{"formula": "Tl6SCl4", "sg": "P4/mnc", "xc": "r²SCAN+rVV10", "pressure derivative of the band gap [meV/GPa]": -133, "calculated band gap volume deformation potential [eV]": 3.00, "calculated rate of change of the minimum vertical gap with the natural logarithm of volume [eV]": 3.00, "bulk modulus [GPa]": 22.6}
{"formula": "C7H13ClN2O", "sg": "P-1", "xc": "r²SCAN+rVV10", "pressure derivative of the band gap [meV/GPa]": -129, "calculated band gap volume deformation potential [eV]": 1.60, "calculated rate of change of the minimum vertical gap with the natural logarithm of volume [eV]": 0.69, "bulk modulus [GPa]": 12.4}
{"formula": "ErMoO4F", "sg": "P21/c", "xc": "DFT (r2SCAN)", "remark": "4f levels left out", "pressure derivative of the band gap [meV/GPa]": 4.8, "calculated band gap volume deformation potential [eV]": -0.47, "calculated rate of change of the minimum vertical gap with the natural logarithm of volume [eV]": -0.41, "bulk modulus [GPa]": 97.7}
{"formula": "Sr3Mn2TaO9", "sg": "P-3m1", "xc": "r²SCAN+U", "pressure derivative of the band gap [meV/GPa]": -10.0, "calculated band gap volume deformation potential [eV]": 1.73, "calculated rate of change of the minimum vertical gap with the natural logarithm of volume [eV]": 1.71, "volume dependence of the magnetic moment, ∂ln m/∂ln V": 0.44, "bulk modulus [GPa]": 173}